Crystal; Symmetry; System; Functional; Remark; Result
CaCu₃SiGe₃O₁₂; R3̄, #148; -; r²SCAN+rVV10; doubtful; directional harmonic mean hole mass ⟨1/m_h*⟩⁻¹ 4.726 m₀
CaMoSiO₅; C2/c, #15; bismuth-on-silicon substitution, 1 out of 4; HSE06; -; net μ_spin per cell 7 μB
tungsten; Im3̄m, #229; tantalum at a substitutional site, 1 out of 32; optB88-vdW; doubtful: it includes the strain energy of another functional's geometry; substitution energy -0.52 eV
Sr2MgGa2As4; C2/m; -; r2SCAN; -; volume per atom 24.1 Å3/atom
CaSnTeO₆; P312, #149; (112̄0) surface, slab thickness = 5.3 Å; HSE06; -; theoretical E_g^dir 3.351 eV
Ag2Cu; P-3m1; neutral Cu vacancy (12-fold site), 36-atom cell, Cu-rich; r2SCAN; -; formation energy 0.84 eV
CaYCu₂Ga₄; Amm2, #38; (1 1 0) surface, slab thickness = 7.1 Å; HSE06; -; workfunction 3.13 eV
In₆AlSb₇; Imm2, #44; neutral aluminum-on-antimony antisite (site 4 of 4), relative to the pure elements, supercell of 28 atoms; PBEsol; doubtful; formation energy 1.89 eV
alpha-quartz GeO2; P3121; Ir substituting for Ge, 1 in 9; PBEsol; -; "net μ_spin per cell 1 μB; highest spin moment of any atom 0.438 μB"
InTeS; Cmcm, #63; bismuth-on-tellurium substitution, 1 out of 12; PBEsol; -; substitution energy 0.33 eV
Al7GeC4O4; Cm; close pair; TPSS; doubtful: it includes the strain energy of another functional's geometry; pair interaction energy E_int (negative values indicate attraction) -0.525 eV
full-Heusler TiCo₂Ga; -; niobium-on-titanium substitution, 1 out of 8; r2SCAN; -; substitution energy 0.63 eV
Au9Cu8Ag; C2/m; middle pair; PBEsol; -; "N(E) within ~0.4 eV of E_F 0.308 states/eV per atom; pair interaction energy E_int (negative values indicate attraction) -0.062 eV"
BaSrTl₂I₆; R3, #146; neutral barium-on-thallium antisite (site 2 of 2), 30-atom simulation cell; WC; -; "net μ_spin per cell 0.999 μB; highest spin moment of any atom 0.102 μB"
Pd₃Tl₂SeS; R3m, #160; -; HSE06; -; theoretical electronic band gap 0.00 eV
Cs₂LiAlH₆; Fm3̄m, #225; -; SevenNet-0+D3(BJ) (machine-learned potential); -; bulk modulus B 27 GPa
ordered ReS₀.₅Se₁.₅; P1̄, #2; freestanding sheet, layer count 2; r²SCAN+D3(BJ); -; theoretical electronic band gap 1.34 eV
Hf₅AlPb₂; I4/mcm, #140; (1 0 1) surface, slab thickness = 4.9 Å; HSE03; -; workfunction 4.24 eV
cesium selenide; Fdd2, #43; (0 1 0) surface, slab thickness = 9.6 Å; HSE06; -; ionization potential 3.03 eV
Hf₃Zn₃N; Fd3̄m, #227; cobalt-on-zinc substitution (12-fold site), 1 out of 12; vdW-DF-cx; doubtful: it includes the strain energy of another functional's geometry; substitution energy -0.07 eV
SrBiNO5; P1; Sb substituting for Bi, 1 in 4; DD-r²SCANH; -; "theoretical largest energy gap near the Fermi level 4.552 eV; theoretical energy of the lowest unoccupied state relative to the highest occupied state 4.552 eV"
Ta₅CN₄; P6̄m2, #187; neutral vacant carbon site, relative to the pure elements, supercell of 40 atoms; PBEsol; -; formation energy 2.22 eV
ferroelectric LiTaO3; R3c; Te substituting for Ta, 12.5% Te; r2SCAN; doubtful; "net μ_spin per cell 0.407 μB; highest spin moment of any atom 0.070 μB"
YPt₂Al₃; P3̄m1, #164; neutral nitrogen at an interstitial site, relative to the pure elements, supercell of 54 atoms; r2SCAN; -; formation energy -1.29 eV
HfTaIr6; Fm-3m; -; sX-LDA; doubtful: it includes the strain energy of another functional's geometry; enthalpy of mixing ΔH_mix from the Pm3̄m end members TaIr₃ and HfIr₃ -11.28 meV/atom
Cu₃VS₂Te₂; Cmm2, #35; -; r2SCAN; -; "theoretical largest energy gap near the Fermi level 0.690 eV; theoretical energy of the lowest unoccupied state relative to the highest occupied state 0.690 eV"
Y₂CoAl₄Ge₂; I4/mmm, #139; (1 0 1) surface, slab thickness = 8.0 Å; r2SCAN; -; N(E) within ~0.2 eV of E_F 0.571 states/eV per atom
La8PdSn2; -; (001) film, about 13 Å thick (on the ordered crystal's own axes), with Sc for the outermost La; PBEsol; -; workfunction 3.35 eV
VCrFe₂; F4̄3m, #216; (1 1 0) surface, slab thickness = 4.0 Å; PBEsol; -; workfunction 4.78 eV
TaNiTe₂; Pmna, #53; freestanding sheet, 1-layer slab; r²SCAN+rVV10; -; workfunction 4.42 eV
Cs₃KSc₂In₂O₈; C2/m, #12; -; HSE06; -; volume per atom 16.1 Å3/atom
Sc₄PdNi₂Zn; R3̄m, #166; (101̄0) surface, slab thickness = 6.5 Å; r²SCAN+rVV10; doubtful: it includes the strain energy of another functional's geometry; surface energy γ 1.74 J/m^2